Simulation summary

* NiCu$_{6}$ in R$\bar{3}$: GFN1-xTB (tight binding) wavenumber of the lowest-lying optical phonon at the Brillouin zone centre (negative if imaginary) 87.15 cm⁻¹